Computed values

formula  system  theory  remark  minimum adsorbate–surface Ir–Al distance [angstrom]  shortest Ir(adsorbate)–Ir(surface) bond length [angstrom]  minimum adsorbate–surface O–Ir distance [angstrom]  minimum adsorbate–surface O–Al distance [angstrom]  minimum adsorbate–surface C–Ir distance [angstrom]  minimum adsorbate–surface C–Al distance [angstrom]
Ir(acac)(CO)2 adsorbed on Ir(211) precovered with 4.4 Al per nm²  1.82 nm² cell, acac: acetylacetonate  rev-vdW-DF2  an adsorbed state may be short-lived  2.58  2.65  2.26  1.77  1.98  2.29